Calculated properties

tetragonal NaYCu$_2$O$_4$ in P4/mmm, #123 / a learned potential, quasi-harmonic to first order, on a structure that the potential relaxed and DFT didn't / mean linear thermal expansivity at 300 K calculated with a machine-learned force field (MLFF) 14.5 ppm/°C / average Grüneisen parameter at 300 K from a machine-learning potential 1.32 / thermal pressure coefficient αK_T at 300 K (MLIP) 3.89 MPa/K / linear thermal expansion coefficient along the a axis at 300 K from a machine-learning potential 7.6 ppm/°C / b-axis CTE at 300 K (ML potential) 7.6 ppm/°C / linear thermal expansion coefficient α$_c$ at 300 K calculated with a machine learning interatomic potential 28.2 ppm/°C